r2SCAN predicts that V₄Fe₂Si₅ (Ibam, #72) (T/K = 600) (remark: metallic, and in good metals electrons carry most of the heat; the lattice part leaves out scattering by electrons, so may be too high) has a lattice thermal conductivity of 4.8 W/(m K), an isotopically pure lattice thermal conductivity of 4.8 W/(m K), a lattice thermal conductivity in 100 nm grains of 3.8 W/(m K), a lattice thermal diffusivity of 1.5 mm²/s, an isochoric heat capacity of 3.22 MJ/(m³ K) and a heat capacity weighted anharmonic linewidth percent of frequency of 1.9.
r2SCAN predicts that BaSnF6 (R-3) (at 300 K) has a cubic forces at classical thermal displacements percent of harmonic of 19, a four phonon percent of heat carrying phonons scattering of 16 and a tunnelling percent of conductivity of 13.